When Be_Si in 4H-silicon carbide in #186 (4H polytype, charge -2, C3v symmetry, local vibrational mode: the 2nd highest of 3, mostly of atoms other than the defect's Be, in a phonon gap) is calculated with r2SCAN, the fraction of the mode's kinetic energy on a C atom 1.91 Å from the defect's Be atom is 0.35, the fraction of the mode's kinetic energy on a C atom 1.90 Å from the defect's Be atom (larger fraction of 2 such atoms) is 0.14, the mode KE fraction on one C at 1.90 Å from defect Be (lower of 2 values) is 0.07 and the KE(defect Be)/KE(mode) is 0.05. When a nearest-neighbor Sn_Hf–C_O pair in monoclinic hafnia (on O bonded to 4 Hf at 2.20 Å on average, magnetization 2 μB per cell at charge 0 and 1 μB per cell at charge -1, not the lowest-energy form at charge 0) is calculated with HISS (remark: one charge is never the lowest (negative U); the host also self-traps holes; such values missed their lab check), the PL FWHM (0 K, hole capture, initial charge -1) is 0.51 eV. When an O atom (bonded to 2 In, 1 Ga and 1 Zn; 2.73 Å from the defect) at an O vacancy holding one H (charge +1; as H on metal; the missing O was bonded to 4 In; nearest metals In at 2.1 Å, In at 2.2 Å, In at 2.4 Å, In at 2.7 Å and Zn at 3.0 Å) in amorphous InGaZnO_x (In/Ga/Zn molar ratio 2/1/3) is calculated with r2SCAN (remark: such values missed their lab check; a learned potential made the glass), the ¹⁷O C_Q is 2.84 MHz and the electric field gradient asymmetry parameter is 0.63. When Co on In's site in InAlP2 in P-4m2 is calculated with r2SCAN, the nearest-neighbour Co–P distance, charge state +1 is 2.26 angstrom, the Δr(Co) from the lattice site, q = +1 is 0.01 angstrom, the nearest-neighbour Co–P distance, charge state 0 is 2.29 angstrom, the Δr(Co) from the lattice site, q = 0 is 0.01 angstrom, the nearest-neighbour Co–P distance, charge state -1 is 2.34 angstrom and the Δr(Co) from the lattice site, q = -1 is 0.01 angstrom. We ran ωB97M-V//ωB97X-D3(BJ) on gaseous CoCp(py)⁻ (doublet, anion of: (cyclopentadienyl)(pyridine)cobalt) (remark: spin-contaminated) and found that its ΔE_el(doublet → quartet) is 0.18 eV. We ran optB86b-vdW on r2SCAN geometries on vacancy-assisted Bi migration in trimolybdenum silicide in #223 (replacing molybdenum, with a molybdenum-site vacancy as its partner) (remark: not checked against measurements) and found that its solute–vacancy binding energy (positive = attractive) is 2.19 eV. We ran LDA on r2SCAN+rVV10 geometries on the head-to-tail 90° domain wall on (011) in polar orthorhombic (Pca21) Hf0.5Zr0.5O2 (a twin that exchanges b and c, by the operation (a,c,b), cations ordered in planes that alternate along a) (remark: not checked against measurements) and found that its domain wall energy density is 296.4 mJ/m² and its DW motion barrier for a uniform one-step displacement of the whole wall, O confined to its cation tetrahedron is 19.5 mJ/m². We ran PBEsol with a finer k-mesh on r2SCAN+rVV10 geometries on a short-circuited Rh(111)/Hf0.5Zr0.5O2(111)/Rh(111) capacitor with the film in the ferroelectric Pca2_1 phase (single-domain ordered-alloy film of 10 cation layers, abrupt interfaces, fcc-Rh coherently strained to the film, cubic fluorite as the polarization reference) (remark: the same calculation in r2SCAN+rVV10 missed its lab check; includes any change in the interface's bonding) and found that its switching-induced shift of the electron injection barrier (P away from minus toward the electrode) is -0.09 eV. We ran TASK on a vacancy on the Si site near the SiO2-on-4H-SiC(11-20) interface (4H-SiC region, 5.3 Å from interface no. 1, 4 C in the site's first coordination shell) (remark: one site in one model; the defect moves or rebonds away from this site; the same calculation in HSE06 missed its lab check) and found that its effective electron correlation energy, U_eff, of the defect in charge state +1 is 0.77 eV, its effective electron correlation energy, U_eff, of the defect in charge state 0 is -0.92 eV and its effective electron correlation energy, U_eff, of the defect in charge state -1 is 1.05 eV. When an interfacial N dangling bond backed by three Ga, with F added, in SiO2 on the polar faces of Al0.25Ga0.75N (1.1 Å into the Al0.25Ga0.75N from its (000-1) nitrogen-face interface with SiO2 (interface 2)) is calculated with HSE06 (remark: one site in one model; the passivant doesn't stay bonded at the defect; the defect moves or rebonds away from this site; this method missed its lab check), the isotropic part of the 14N hyperfine tensor at the atom with the largest spin, charge state -1 is 34.8 MHz. When a nearest-neighbor Si_Al–Ga_Al pair in theta-aluminum oxide in #12 (lowest-energy configuration for each charge state) is calculated with DD-r2SCAN (remark: not checked against measurements), the lowest diagonal component of the elastic dipole tensor in its principal axes, for charge state +1 and a Fermi level at the valence band edge (positive if it swells the crystal) is -1.6 eV, the intermediate principal component of the defect elastic dipole in charge state +1, Fermi energy at the valence-band maximum, positive for a defect that expands the host is 0.9 eV and the highest principal component of the elastic dipole tensor, P_max (charge state +1, Fermi level at the valence band maximum, positive for expansion of the host) is 2.3 eV. We ran r2SCAN on an O atom (bonded to 3 In and 1 Ga at 1.93 to 2.46 Å) in amorphous In-Ga mixed oxide with a molar In-to-Ga ratio of 3:1 (quenched sample no. 6, free of defects) (remark: such values missed their lab check; a learned potential made the glass; the sign means little, as η is near 1) and found that its ¹⁷O C_Q is -3.01 MHz and its electric field gradient asymmetry parameter is 0.95. We ran harmonic transition-state theory on rev-vdW-DF2 on the loss of one H atom from adsorbed CH3CNH to the Pt(111) surface, leaving CH2CNH* and H* (remark: this method missed its lab check on barriers) and found that its 200 °C forward rate constant, log10(k/s⁻¹) is -0.4, its 300 °C forward rate constant, log10(k/s⁻¹) is 1.8, its 400 °C forward rate constant, log10(k/s⁻¹) is 3.4 and its log10 k_b (s⁻¹ per site, unit coverages) at 300 °C is 6.0. We ran transition-state theory with Eckart tunneling on ωB97M-V//ωB97X-D3(BJ) on Cu(iPr-amd) + O → Cu(CH3CH(CH2)NC(CH3)NCH(CH3)CH3) + OH (gas-phase abstraction) (iPr-amd: N,N'-diisopropylacetamidinate) (remark: not checked against measurements; in ωB97M-V at 300 °C it's limited by collisions, so only an upper bound; overstated, as the saddle lies below the reactants; the pair may be trapped as a complex) and found that its log10 of the per-collision reaction probability at 100 °C in the high-pressure limit is 0.0, its log10 of the per-collision reaction probability at 200 °C in the high-pressure limit is 0.0, its log10 of the per-collision reaction probability at 300 °C in the high-pressure limit is 0.0 and its log10 of the per-collision reaction probability at 400 °C in the high-pressure limit is 0.0. When a surface Cu atom (bonded to 9 Cu, and to W of the adsorbate; 0.1 Å below the adsorbate-free surface's top heavy atom) beside the adsorbed product of the step WCl4* → WCl3* + Cl* (earlier: WCl5 dissociates at its bond to Cl) on bare Cu(111) surface (adsorbate coverage of 1.14 per nm²) is calculated with PBEsol ΔSCF on r2SCAN+rVV10 geometries (remark: its lab check passed, but had no case like this; the product may have lower forms), the binding energy of the Cu 2p3/2 photoemission line (zero at the Fermi level, calibrated using one measured line) is 932.94 eV and the copper 2p3/2 core-electron binding energy shift (ΔCEBE) from the same level in the substrate is 0.13 eV. We ran rev-vdW-DF2 on the reaction H2* → 2 H* on Ru/Si-terminated CsCl-type RuSi(110) precovered with 14.4 Si per nm² (periodic surface cell of 0.97 square nanometres) and found that its d(H–H) at the saddle point for the bond being cleaved is 0.91 angstrom, its ν‡ (magnitude of the imaginary frequency, fixed slab) is 658 cm-1, its net Bader charge of the adsorbate at the transition state is -0.26 e and its E_ZPE(TS) − E_ZPE(IS) is 0.01 eV.